At the r2SCAN0 level, CN6O (space group Pnma) shows a calculated energy gap of 5.8 eV.

At the HSE06 level, SrCdSSe (space group R3m) shows a ΔH_f of -1.4 eV/atom.

At the HSE06+D3(BJ) level, CO2 (space group R-3c) (remark: doubtful: it includes the strain energy of another functional's geometry) shows a ΔH_f of -1.3 eV/atom.

At the PBEsol level, Hf2N2O (space group I4/mmm) shows a ΔH_f of -2.3 eV/atom.

According to r2SCAN, Cd5MgS5Se (space group Cm) has a mean atomic volume of 26 Å³ per atom.

According to PBEsol+DMFT, Li3NiH6 (space group C2/m) has a long-time d-shell moment in the paramagnet (maximum over sites) of 0.088 μB, a largest instantaneous d-electron local moment of 0.987 μB and a quasiparticle mass enhancement 1/Z of 1.110.

According to PBEsol, Ga2Al4P3As3 (space group P3m1) (remark: without LO-TO splitting) has a highest Γ-point phonon frequency of 451 cm^-1.

According to r2SCAN, InGa3BAs5 (space group R3m) (at 8 GPa) has a lattice constant a of 3.828 Å, a lattice constant c of 47.74 Å, a ρ_calc of 5.832 g cm⁻³, an average nearest-neighbour interatomic distance of 2.301 Å, a distance from gallium to the closest atom in its first coordination shell of 2.355 Å and a distance from gallium to the furthest atom in its first coordination sphere of 2.381 Å.

At the PBEsol level, PtIr3Ge2 (space group P-6m2) shows a mean atomic volume of 14 Å³ per atom.

At the PBEsol level, Ti2FeCo2 (space group Immm) (+1% uniaxial strain along [001]) shows a density of states N(E) averaged over approximately E_F ± 0.2 eV of 1.253 states/eV per atom, a spin polarization near the Fermi level of -17.11 %, a maximum spin magnetic moment on a single atom of 1.509 μB, an energy relative to the unstrained structure of 0.552 meV/atom and a stress along the uniaxial loading direction (positive for tension) of 1.383 GPa.

According to SevenNet-0 (machine-learned potential), LuBiK2F8 (space group P4/mmm) has a ΔH_f of -3.1 eV/atom.

At the rev-vdW-DF2 level, C10H8Br2I2Sb2Pt (space group P-1) shows a calculated energy gap of 0.0 eV.

At the EV93 level, Fe3Ir2Pt4Ni3 (space group P2/m) (on the lattice of Fe3Co2Pt4Ni3) shows a density of states N(E) averaged over approximately E_F ± 0.4 eV of 0.862 states/eV per atom, a spin polarization near the Fermi level of -14.70 % and a maximum spin magnetic moment on a single atom of 3.062 μB.

At the MACE-MPA-0+D3(BJ) (machine-learned potential) level, AgInGeS4 (space group I-4) shows a G_H of 11.91 GPa, a polycrystalline Young's modulus (Hill) of 32.04 GPa, a c11 of 44.75 GPa, a c12 of 23.64 GPa, a c13 of 33.24 GPa and a c33 of 44.53 GPa.

According to PBEsol, Sc4As3S (space group Cmmm) has a ΔH_f of -1.6 eV/atom.

At the PET-OMat-S (machine-learned potential) level, Zr5AlC2 (space group P-6m2) shows a G_H of 61.08 GPa, a polycrystalline Young's modulus (Hill) of 155.1 GPa, a c11 of 223.0 GPa, a c12 of 76.18 GPa, a c13 of 57.31 GPa and a c33 of 188.2 GPa.